Simulation summary

[DFT (PBEsol)] cubic Mg₈SiSn₃ in Pm3̄m, (111) surface plane, 7.7-Å-thick slab: VBM depth below vacuum = 3.53 eV
[HSEsol] GdNbO4 in I41/a, (001) surface, 5.5 Å film: VBM depth below vacuum = 8.22 eV
[DFT (PBEsol)] tetragonal MgC₂ (magnesium acetylide) in P4₂/mnm, (100) surface plane, 15.7-Å-thick slab: VBM depth below vacuum = 6.14 eV
[HSE06 hybrid DFT] tetragonal PbSn₂SSe₂ in I4/mmm, (110) surface plane, 5.9-Å-thick slab: VBM depth below vacuum = 4.27 eV
[DFT-LDA] 2H-WTe2 in P63/mmc, sheet, 1 layer: VBM depth below vacuum = 4.95 eV
[HISS+SOC] rhombohedral HfPt₂S₆ (hafnium platinum sulfide) in R3̄, 2D form, 2-layer: VBM depth below vacuum = 7.10 eV
[HSE06 hybrid DFT] trigonal CdHgTe₂ (cadmium mercury telluride) in P3m1, (112̄0) surface plane, 6.9-Å-thick slab: VBM depth below vacuum = 5.76 eV
[mBEEF] orthorhombic YTeBr in Pmmn, 2D form, thickness 1 layer: VBM depth below vacuum = 5.99 eV
[r2SCAN+D3(BJ)-ATM] monoclinic K₂CaBr₄ (potassium calcium bromide) in C2/m, (100) surface plane, 6.1-Å-thick slab: VBM depth below vacuum = 6.27 eV
[HSE06 hybrid DFT] Al5P2Sb3 in R3m, (11-20) surface, 6.2 Å film: VBM depth below vacuum = 5.49 eV
[r2SCAN+rVV10] orthorhombic In₂CrTeO₈ in Cmmm, (010) surface plane, 3.4-Å-thick slab: VBM depth below vacuum = 6.37 eV
[rVV10] monoclinic Sb₆S₄Te₅ in Cm, 2D form, 2-layer (remark: doubtful): VBM depth below vacuum = 5.10 eV